compound & symmetry & system & method & remark & result & measured \\
\hline
hafnium titanium antimonide HfTi$_2$Sb & Cmcm & (001) surface plane, 5.9 Å film & r2SCAN & - & surface energy 1.92 J/m2 & - \\
ferroelectric LiNbO$_3$ & R3c & Cd incorporated on the Nb sublattice, 1 in 8 & HSE06 & - & calculated widest gap near the Fermi level 2.182 eV; calculated gap between filled and empty levels 2.182 eV; net spin moment of the cell 3 μB; largest spin moment on one atom 0.808 μB & undoped LiNbO3 (R3c): band gap = 3.9 eV \\
LiScZrCoCu$_2$Al$_3$ & Pm & - & LDA & - & density of states within about 0.4 eV of the Fermi level 0.727 states/eV per atom & - \\
W$_7$Ag intermetallic & Cmmm & (100) surface plane, 7.9 Å film & vdW-DF3-opt2 & doubtful: it includes the strain energy of another functional's geometry & surface energy 3.57 J/m2 & - \\
CsPbCl$_2$Br & Cmmm & Tl incorporated on the Pb sublattice, 1 in 6 & HSE06 & - & substitution energy 1.58 eV & - \\
In8P5As3 & Cm & Fe substituting for In (site 5 of 6), 1 in 16 & r2SCAN+rVV10 & - & net spin moment of the cell 5 μB; largest spin moment on one atom 3.587 μB & - \\
ZrTi2GeO8 & Cm & neutral O vacancy (site 3 of 8), 36-atom cell, from the pure elements & MACE-MPA-0 (machine-learned potential) & - & formation energy 4.92 eV & - \\
PdCu2Sn2 & P-6m2 & (11-20) surface, 4.4 Å film & r2SCAN+SOC & - & surface energy 0.71 J/m2 & - \\
LaRu$_2$Si$_2$N & I4/mmm & (100) surface plane, 6.1 Å film & HSE06 & - & calculated band gap 0.00 eV & - \\
Fe$_5$Pt$_4$Ni$_7$ intermetallic & Pmmm & - & GAM & doubtful: it includes the strain energy of another functional's geometry & formation energy -0.15 eV/atom & - \\
Mg3MoN4 & C2/m & (110) surface, 11.2 Å film & AM05 & doubtful: it includes the strain energy of another functional's geometry & surface energy 1.91 J/m2 & - \\
CaLa$_4$Ag$_5$ intermetallic & P4/mmm & (110) surface plane, 5.2 Å film & HISS & - & work function 2.78 eV & - \\
MgCu2Zn4 & R-3m & - & r2SCAN+D3(BJ)-ATM & - & density of states within about 0.2 eV of the Fermi level 0.177 states/eV per atom & - \\
VSn & I4/mmm & - & BEEF-vdW & - & density of states within about 0.2 eV of the Fermi level 0.807 states/eV per atom; mean Fermi velocity 2.891 10⁵ m/s & - \\
La$_6$GeAs$_3$S$_2$ & P-1 & neutral Ge self-interstitial, 36-atom cell & PBEsol & - & density of states within about 0.4 eV of the Fermi level 0.343 states/eV per atom & - \\
indium gallium zinc oxide InGaZnO$_4$ & R3m & Tl incorporated on the Zn sublattice, 1 in 4 & r2SCAN & - & substitution energy 3.14 eV & - \\
lanthanum bismuth iron oxide La$_2$BiFeO$_6$ & R3 & neutral Cu interstitial, 30-atom cell & mTASK & - & net spin moment of the cell 14 μB; largest spin moment on one atom 4.265 μB & - \\
titanium vanadium molybdenum carbide Ti$_2$VMoC$_4$ & R3m & Hf incorporated on the Ti sublattice (site 1 of 2), 1 in 8 & PBEsol & doubtful: the cells may differ in a second way, such as a distortion that only some of them made, so their differences needn't come from the stated change & substitution energy 0.26 eV & - \\
Pd$_4$AuZn$_5$ intermetallic & P4/mmm & (110) surface plane, 8.1 Å film & HSE12s & - & work function 4.46 eV & - \\
MoIr$_4$Cu$_3$Al$_4$ intermetallic & C2 & (100) surface plane, 4.1 Å film & vdW-DF3-opt1 & - & work function 4.92 eV & - \\
sodium silver thallium sulfide NaAg$_2$Tl$_3$S$_6$ & C2/m & - & r2SCAN & - & bulk modulus 52 GPa & - \\
cesium silver tin chloride CsAgSnCl$_6$ & P312 & neutral vacancy on the Cl sublattice, 27-atom cell, from the pure elements & PBEsol & - & formation energy 1.91 eV & - \\
low-pressure Mg$_3$BN$_3$ & - & Au incorporated on the B sublattice, 1 in 6 & PBEsol & - & net spin moment of the cell 2 μB; largest spin moment on one atom 0.403 μB & - \\
Ga$_3$NPSb & Imm2 & (100) surface plane, 5.5 Å film & HSE03 & doubtful: it includes the strain energy of another functional's geometry & surface energy 0.58 J/m2 & - \\
Y$_4$BSe$_3$ & Cmmm & - & r2SCAN & - & bulk modulus 80 GPa & - \\
MnCr$_2$TeO$_8$ & Cmmm & - & r2SCAN+rVV10 & not the ground state & volume 10.1 Å³/atom & - \\
TiAu$_8$ intermetallic & I4/mmm & Pt incorporated on the Au sublattice (next to 11 Au and 1 Ti), 1 in 24 & PBEsol & - & density of states within about 0.4 eV of the Fermi level 0.692 states/eV per atom & - \\
lead oxide PbO$_2$ & I4/m & (110) surface plane, 15.9 Å film & rSCAN & - & electron affinity 7.28 eV & - \\
strontium palladium oxide Sr$_2$PdO$_4$ & Pbam & (010) surface plane, 9.8 Å film & HISS+SOC & - & calculated band gap 3.03 eV & - \\
NaSi5Ge & Cmc21 & - & MACE-MPA-0 (machine-learned potential) & doubtful: it relaxed to a cell whose proportions differ from the given one's by over 8% & bulk modulus 62 GPa & - \\
OsHCl$_6$ & C2/m & Ir incorporated on the Os sublattice, 1 in 4 & SCAN+rVV10 & - & net spin moment of the cell 0.999 μB; largest spin moment on one atom 1.887 μB & - \\
Cu$_2$LaSbO$_2$SSe & Imm2 & - & r2SCAN & - & formation energy -1.53 eV/atom & - \\